We ran r²SCAN on trigonal BaMoPO6 (P312) and found that its energy of formation is -2.5 eV per atom.